Compound, Case, Method, Remark, "E_bind ((C_O-F_i)^{-} formed from C_O^{0} + F_i^{-}, isolated defects minus complex) [eV]"
monoclinic hafnium oxide, C–F defect pair (C_O–F_i), r²SCAN, the host may rearrange around C_O–F_i(-1); C_O–F_i can rearrange into a lower defect; F_i can rearrange into a lower defect, 1.34